Calculated properties

hexagonal RhSn in P6₃/mmc, No. 194 by SCAN → density of states within about 0.2 eV of the Fermi level 0.358 states/eV per atom
triclinic Mg₂PbSiPAs₃ in P1, No. 1 by PET-OMAD-S (machine-learned potential) (remark: without LO-TO splitting) → highest zone-center phonon 436 cm-1